Simulation summary

crystal	functional	remark	spread (1σ) over sites in the smallest single-hop diffusion barrier of H among the cations, charge state 0 [eV]	standard deviation across sites of the minimum single-step activation energy for 2 M–H → M–H + OH (M = metal, q = 0) [eV]
V_O(2H) in amorphous InGaZnO4 obtained with a 270 K/ps quench	DFT (r2SCAN)	a learned potential made the glass; not checked against measurements	0.67	0.32